| Crystal | Space group | System | Method | Remark | Result |
|---|---|---|---|---|---|
| AlGa₃P₂Sb₂ | Cmm2, orthorhombic | - | r2SCAN | - | D_calc 4.604 g/cm^3; mean nearest-neighbour distance 2.467 Å; lattice parameter along the a axis 8.192 Å; lattice parameter b 8.193 Å; c-axis length 5.821 Å; Sb-site bond length averaged over the 4 nearest neighbours 2.606 Å |
| AlGaNP | R3m, rhombohedral | - | PBEsol | - | lowest optical-branch frequency at the BZ center (negative for an imaginary mode) 116.0 cm^-1 |
| Bi₂Zn₂NaK | P4mm, tetragonal | - | r2SCAN | - | D_calc 5.839 g/cm^3; mean nearest-neighbour distance 3.034 Å; lattice parameter along the a axis 4.617 Å; c-axis length 8.151 Å; Zn-site bond length averaged over the 4 nearest neighbours 2.858 Å |
| AuV | P4/nmm, tetragonal | constrained to the TiAu lattice | PET-OMat-S (machine-learned potential) | without LO-TO splitting | maximum zone-center phonon frequency (no LO-TO splitting) 177 cm^-1 |
| SnHf₂Mg | P4/mmm, tetragonal | - | optB86b-vdW | - | calculated band gap 0.00 eV |
| Cd2Zn3S2Te3 | R3m | at 0.5 GPa | HSE06 | - | lowest optical-branch frequency at the BZ center (negative for an imaginary mode) 26.26 cm^-1 |
| Al₂Ga₃N₅ | I4̄m2, tetragonal | external pressure of 4 GPa | r2SCAN | - | lattice parameter along the a axis 3.130 Å; c-axis length 22.07 Å; D_calc 5.119 g/cm^3; mean nearest-neighbour distance 1.908 Å; shortest Ga–neighbor distance in the first coordination shell 1.932 Å; longest Ga–X distance (X = first-shell neighbor) 1.939 Å |
| VZrO₄ | Pc, monoclinic | - | r2SCAN | - | D_calc 5.321 g/cm^3; mean nearest-neighbour distance 1.893 Å; lattice parameter along the a axis 4.882 Å; lattice parameter b 4.945 Å; c-axis length 5.359 Å; conventional unit-cell parameter β 95.96 degrees |
| HfSn2S6 | P-3m1 | on the lattice of HfSn2Se6 | rVV10 | without LO-TO splitting | maximum zone-center phonon frequency (no LO-TO splitting) 304 cm^-1 |
| GaZn₂PN₄ | I4̄, tetragonal | - | r2SCAN | - | average volume per atom 10.6 Å³/atom |
| TiIrPtFe | Pmmm | - | PBEsol | - | ΔH_f -0.63 eV atom⁻¹ |
| Mg₅S₂Te₃ | I4̄m2, tetragonal | - | r2SCAN | - | ΔH_f -1.26 eV atom⁻¹ |
| PtAu2 | P-3m1 | - | r2SCAN | - | average volume per atom 16.7 Å³/atom |
| Sn₂InAg | P4/mmm, tetragonal | - | HISS | - | average volume per atom 24.5 Å³/atom |
| Al₄N₂PAs | P3m1, trigonal | - | HSE06 | - | electronic density of states near the Fermi level (within about 0.2 eV) 0.030 states/eV per atom |
| Al₃SiCN₃ | Pm, monoclinic | - | r2SCAN | - | Al-site bond length averaged over the 4 nearest neighbours 1.914 Å |
| PtTiSi | P6₃mc, hexagonal | - | r2SCAN | doubtful | 300 K lattice-scattering resistivity in the basal plane 43.20 μΩ cm; c-axis electron-phonon resistivity at 300 K 103.4 μΩ cm; dimensionless electron–phonon coupling λ_el-ph 0.244; electron mean free path λ (300 K) 21.88 nm |
| LiSrSF | P4/nmm, tetragonal | - | BEEF-vdW | - | electron effective mass 0.60 m_0 |
| FeRu3Ga12 | Amm2 | - | LDA | - | calculated lowest direct bandgap 0.609 eV |
| ScYLi₂SeS₃ | Pm, monoclinic | - | PBEsol | - | directionally averaged hole effective mass (harmonic mean) 0.705 m_0; shear modulus (VRH average) 33.49 GPa; isotropic Young's modulus in the Voigt–Reuss–Hill (VRH) scheme 83.03 GPa; maximum zone-centre vibrational frequency of the computational cell 332.4 cm^-1; energy relative to the composition-weighted average of Li₂YScSe₄ and Li₂YScS₄ in their P2/m forms 1.471 meV atom⁻¹; ν_VRH 0.239 |
| SnAgCa₂ | P4/mmm, tetragonal | - | PBEsol | - | bulk modulus B_0 43 GPa |
| YPdAuAg | I-4m2 | - | r2SCAN+SOC | - | electronic density of states near the Fermi level (within about 0.2 eV) 0.472 states/eV per atom; mean magnitude of the group velocity on the Fermi surface 4.912 10⁵ m/s |
| LaTiPt2Zn | I-4m2 | - | r2SCAN | - | electronic density of states near the Fermi level (within about 0.2 eV) 1.022 states/eV per atom |
| Pb₅SnC₄Ge₂ | P1, triclinic | - | PET-MAD-S 1.6 (machine-learned potential) | - | shear modulus (VRH average) 36.68 GPa; isotropic Young's modulus in the Voigt–Reuss–Hill (VRH) scheme 93.53 GPa; maximum zone-centre vibrational frequency of the computational cell 532.5 cm^-1; energy relative to the composition-weighted average of Pb₃C₂Ge and Sn₃C₂Ge in their Imm2 forms -0.620 meV atom⁻¹; ν_VRH 0.275; longitudinal wave speed c_L in a polycrystal 3.737 km/s |